## thermal atomic layer deposition of Ru on Ru(0001) using RuCl4, O2 and CH3OH, pulsed in that order, doses: 10 Pa for 2 s then 100 Pa for 10 s then 100 Pa for 10 s, with 5 s purges
a mean-field microkinetic model on rev-vdW-DF2 (worse than guessing on published processes) results
remark: this model missed its lab check; no growth of Ru, with solid RuO2 favoured; that may be false, as this functional puts deposition too far uphill
net growth per cycle (GPC) of Ru at 100 °C: 0.00 atoms/nm²
net growth per cycle (GPC) of Ru at 200 °C: 0.00 atoms/nm²
net growth per cycle (GPC) of Ru at 300 °C: 0.00 atoms/nm²